Calculated properties

[r2SCAN] Ti3SbTe6 (R-3): volumetric mass density = 5.807 g/cm^3, ⟨d_NN⟩ = 2.813 angstrom, a-axis length = 6.728 angstrom, lattice constant c = 22.56 angstrom, ⟨d_NN⟩ (Sb site, 6-fold coordination) = 3.091 angstrom
[r2SCAN] TiSi3O8 (P2/m): volumetric mass density = 4.265 g/cm^3, ⟨d_NN⟩ = 1.796 angstrom, a-axis length = 4.285 angstrom, cell length b = 2.732 angstrom, lattice constant c = 8.651 angstrom, conventional-cell β = 90.11 degrees